DFT results

Crystal; Space group; Theory; Mixing enthalpy with respect to F-43m BSb and F-43m BP [meV per atom]
B2SbP; P-4m2; PET-OMAD-S+D3(BJ) (machine-learned potential); 110.5